Calculated properties

1. the aqueous cleavage of the Si-C bond of Si(CH3)3-CH3 (a cluster model of a low-k organosilicate) by water, 3 further explicit waters, in pure water, an alternative to the lowest path found, direct path with no adduct: ωB97M-V/SMD//B3LYP-D4 (remark: this method missed its lab check) Δ‡G at 25 °C (greatest increase from the reactants or any preceding local minimum) 232.4 kJ/mol
2. hydroxylated monoclinic ZrO2(-111) surface (4.5 bridging OH/nm²), surface O atom (bonded to 2 H and Zr; donating an H bond to O; 0.5 Å above the adsorbate-free surface's top heavy atom) beside reacted EtCOOH (split into C3H5O2 (on Zr) and H (on O)), coverage 0.75 per nm²: PBEsol ΔSCF on r2SCAN+rVV10 geometries (remark: its lab check passed, but had no case like this; other products may be lower) EB(O 1s) (adsorbate-free surface E_vac = 0, calibrated to one experimental line) 537.50 eV, binding energy offset of the oxygen 1s photoemission peak from the substrate's own peak 2.67 eV
3. reaction Ti(N(CH3)2)3Cp(NH)* + H* → Ti(N(CH3)2)2Cp(NH)* + HN(CH3)2* on N/Ti-terminated TiN(100): r2SCAN+rVV10//rev-vdW-DF2 (remark: this method puts whole depositions too far uphill) reaction energy with each species adsorbed separately -1.84 eV
4. Hf-doped wurtzite AlN with Hf on 6.25% of cation sites and charge-compensating vacancies on 2.08% of cation sites, (0001) film at -3% biaxial strain, one quasi-random Al44Hf3N48 cell: DFT (LDA) (remark: the same calculation in r2SCAN+rVV10 missed its lab check) electromechanical coupling coefficient k_t² 4.1 %
5. Si0.5Ge0.5(100), with OH on each dimer's Si and H on its Ge, on alternate sides of the row, etch step (*Ge)2(*GeH)Si(OH) + HF(g) → (*Ge)2(*GeH)SiF + H2O(g) (HF replacing OH), at the Si that starts bonded to O at 1.66, Ge at 2.39, Ge at 2.39 and Ge at 2.46 Å, whose 1.66 Å bond breaks, 1.22 nm² cell: transition-state theory on HSE06-D3(BJ)//r2SCAN+rVV10 with a CCSD(T) cluster correction (remark: r2SCAN+rVV10 missed its lab check on barriers; one random arrangement of the alloy) log10(r/s⁻¹) for barrier crossing per vacant site from the gas at 1 Torr and 25 °C -10.5, log10(r/s⁻¹) for barrier crossing per vacant site from the gas at 1 Torr and 250 °C -5.1, log10(r/s⁻¹) for barrier crossing per vacant site from the gas at 1 Torr and 600 °C -2.2, log10 of the forward rate constant (s⁻¹) at 25 °C, starting from the adsorbed reactant -9.4, log10 of the forward rate constant (s⁻¹) at 250 °C, starting from the adsorbed reactant -0.1, log10 of the forward rate constant (s⁻¹) at 600 °C, starting from the adsorbed reactant 4.8
6. SiCl4/C49-TiSi2(021) (Si-terminated, a < c < b): r2SCAN+rVV10//rev-vdW-DF2 (remark: the same calculation in rev-vdW-DF2 missed its lab check) adsorption energy ΔE_ads (exothermic negative) -0.36 eV, E_form (ref. HCl(g), SiH4(g), H2(g)) -3.68 eV
7. gaseous SnH(NH2), name: amidohydridotin: r2SCAN-D4//ωB97X-D3(BJ) (remark: not checked against measurements) first vertical ionization energy 8.65 eV, adiabatic ionization energy (AIE) 8.40 eV, VEA 0.40 eV, EA (adiabatic) 0.63 eV, E(neutral) − E(anion) at the anion's equilibrium geometry 0.79 eV
8. gas-phase reaction Ru(C2H5)Cp(CO)2 + SiH(NH2)3 → RuHCp(CO)2 + Si(NH2)3(CH2CH3), second reactant: a molecular model of a hydride on nitride; surface modeled: silicon nitride: r2SCAN-D4//ωB97X-D3(BJ) (remark: not checked against measurements; part of the path wasn't followed, so the barrier may be higher) activation enthalpy ΔH‡ at 298 K for the singlet pathway from isolated reactants 157.8 kJ/mol
9. H interstitial near the interface of noncrystalline SiO2 on noncrystalline InGaZnO4 (model 2), 0.2 Å into the amorphous InGaZnO4 from interface 1, bonded to 1 O at charge +1, bonded to 1 In + 1 Zn at charge -1, Fermi level at the VBM of amorphous InGaZnO4, against H2 molecules: DFT-r2SCAN (remark: one site in one model; includes a wider rearrangement of the stack; not checked against measurements) E^f (q = +1) -2.42 eV
10. amorphous indium gallium zinc oxide with an atomic ratio of In:Ga:Zn = 5:1:6, O atom (bonded to 1 In and 3 Zn; 3.62 Å from the defect) at an O vacancy holding two H (charge +2; as one H on metal and a hydroxyl; the missing O was bonded to 3 In; nearest metals In at 2.0 Å, In at 2.3 Å, In at 2.6 Å, In at 2.9 Å and In at 3.3 Å): DFT-r2SCAN (remark: not checked against measurements; a learned potential made the glass; without the cell's charged background, about 0.2 eV higher per unit of positive charge; with the core hole its sign may differ) initial-state chemical shift of the O 1s binding energy from its mean in the defect-free film 0.55 eV, change in the atom's initial-state O 1s binding energy on introducing the defect 0.06 eV
11. wurtzite gallium nitride (space group No. 186), lithium replacing gallium, charge 0, spin 1, about Cs symmetry, nucleus: Ga with 4 N at 1.89 to 1.97 Å, 3.86 Å from the atom with the most spin, mean of 2 alike: PBEsol on HSE06 geometries (remark: the isotropic part lacks core polarization) ⁶⁹Ga isotropic hyperfine coupling -11.1 MHz, anisotropic part (A∥ − a_iso)/2 of the ⁶⁹Ga hyperfine interaction 0.28 MHz
12. MoSi2 (space group I4/mmm), (111) surface, C11b structure, 16.3 Å slab, relaxed in the 1×1 cell, cut between atomic planes 0.37 Å apart, with Si outermost on both sides, for the Mo atom 1.64 Å below the outermost atom: DFT-r2SCAN outward displacement from the ideal bulk position -0.11 Å, in-plane shift Δr∥ from the bulk lattice site 0.03 Å, QTAIM atomic charge 0.14 e, d_min(Mo-Si) 2.495 Å
13. SiMe3(NHSiMe3) adsorbed on bare NiSi(010), in the setting Pnma, whose b is the shortest axis, coverage 0.44 per nm², intact: r2SCAN+rVV10 (remark: the thin slab distorts; the surface is metastable, as it has a lower form; at best metastable, as a reacted form is lower in r2SCAN+rVV10) shortest N(adsorbate)-Si(surface) bond length 2.03 Å, largest-magnitude change in Si-N bond length on adsorption (signed) 0.136 Å, largest-magnitude change in Si-C bond length on adsorption (signed) -0.022 Å, largest-magnitude change in N-H bond length on adsorption (signed) 0.019 Å
14. C2H2/W(110): rev-vdW-DF2 (remark: this method missed its lab check on binding energies) ΔG_ads (harmonic approximation, 200 °C, 10 Pa) -3.26 eV, ΔG_ads (harmonic approximation, 300 °C, 10 Pa) -3.00 eV, ΔG_ads (harmonic approximation, 400 °C, 10 Pa) -2.74 eV
15. [Sb(C3H2O4)(OH)2(H2O)]− in water, seesaw, singlet, ligand bound by 1 carboxyl O; ligand, in any protonation state: malonate: B3LYP-D4/C-PCM with no outer waters highest harmonic vibrational frequency 3806 1/cm
16. uncovered (0001) face of ruthenium, Sn atom (bonded to 3 Ru of the surface) of reacted SnCl4 (split into Sn (on Ru) and 4 × Cl (on Ru)), coverage 0.99 per nm²: r2SCAN on r2SCAN+rVV10 geometries (remark: other products may be lower) Bader charge on Sn in the ground state 0.45 e, Q_Bader of Sn (final state, incl. core-hole charge) 0.26 e, extra electrons in the adsorbate's Bader volumes with the core hole relative to the ground state (overestimate of charge transfer) 1.17
17. hexagonal Cu4Si2Zr3 (space group No. 189), r2SCAN structure: LAK ⟨vF⟩ 2.91 ×10⁵ m/s
18. dicobalt hexacarbonyl tert-butylacetylene adsorbed on Ir(111), with a quarter layer of O in fcc hollows (2×2), coverage 0.98 per nm², intact: rev-vdW-DF2 (remark: not checked against measurements; at best metastable, as a reacted form is lower in r2SCAN+rVV10) adsorbate binding energy Eb (more negative = stronger binding) -1.06 eV
19. atomic Cl adlayer on Al/Ru-terminated RuAl(110), 1.01 nm² cell: rev-vdW-DF2 work function at a coverage of 1.0 per nm² 4.98 eV, mean net charge per adsorbate from Bader analysis, coverage 1.0 per nm² -0.62 e, work function at a coverage of 3.0 per nm² 4.97 eV, mean net charge per adsorbate from Bader analysis, coverage 3.0 per nm² -0.61 e, work function at a coverage of 4.9 per nm² 5.09 eV, mean net charge per adsorbate from Bader analysis, coverage 4.9 per nm² -0.62 e
20. gaseous Cu(hfac)(vtms), name: (hexafluoroacetylacetonato)(vinyltrimethylsilane)copper: ωB97M-V//ωB97X-D3(BJ) (remark: not checked against measurements) VEA 0.80 eV, EA (adiabatic) 1.36 eV, E(neutral) − E(anion) at the anion's equilibrium geometry 1.77 eV
21. 4H-silicon carbide (space group No. 186), gallium replacing silicon, in its lowest form at each charge: DFT-HSE06 (remark: not checked against measurements) ΔEf (q = 0) at a hydrostatic volume change ΔV/V0 = -1.5% 96 meV, ΔEf (q = 0) at a hydrostatic volume change ΔV/V0 = +1.5% -95 meV, change in defect formation energy at -2% biaxial strain in the (001) plane for charge state 0 152 meV, change in defect formation energy at +2% biaxial strain in the (001) plane for charge state 0 -191 meV, change in defect formation energy at -1% strain under uniaxial stress along [100] for charge state 0, most favorable orientation -16 meV, change in defect formation energy at +1% strain under uniaxial stress along [100] for charge state 0, most favorable orientation -77 meV
22. α-cristobalite SiO2(101) with 4.9 single silanols per nm², etch step (*CH2)2(*O)SiF + HF(g) + HF(g) → (*CH2)(*O)SiF2 + *CH3 + HF(g) (HF breaking the Si-C back bond, with a second HF as the proton's relay; CH2 in place of two of the site's O neighbours), 1.63 nm² cell: transition-state theory on ωB97M-V//r2SCAN+rVV10 (remark: r2SCAN+rVV10 missed its lab check on barriers) base-10 logarithm of the forward rate constant in s⁻¹ at 25 °C, with the adsorbed state as the initial state -31.2, base-10 logarithm of the forward rate constant in s⁻¹ at 250 °C, with the adsorbed state as the initial state -12.6, base-10 logarithm of the forward rate constant in s⁻¹ at 600 °C, with the adsorbed state as the initial state -2.7
23. antipolar orthorhombic Pbca Hf0.5Zr0.5O2 with a titanium cation fraction of 6.25%, stress-free, one quasi-random Hf15Zr15Ti2O64 cell: HSE06 on r2SCAN+rVV10 geometries (remark: not checked against measurements) total energy difference with respect to the polar Pca2_1 polymorph -6.0 meV per formula unit
24. amorphous indium gallium zinc oxide with an atomic ratio of In:Ga:Zn = 2:2:1, O atom (bonded to 2 In and 1 Ga; 3.16 Å from the defect) at interstitial H (charge -1; as a hydroxyl; nearest metals Ga at 2.5 Å, In at 2.7 Å, Ga at 3.2 Å, In at 3.2 Å and Ga at 3.5 Å): DFT-r2SCAN (remark: not checked against measurements; a learned potential made the glass; it may ionize in a larger cell; metals trap two of the electrons, and in HSE06 such forms are almost never as stable as charge +1; includes a lasting rearrangement of the glass; without the cell's charged background, about 0.2 eV higher per unit of positive charge; with the core hole its sign may differ) initial-state chemical shift of the O 1s binding energy from its mean in the defect-free film -0.26 eV, change in the atom's initial-state O 1s binding energy on introducing the defect -0.09 eV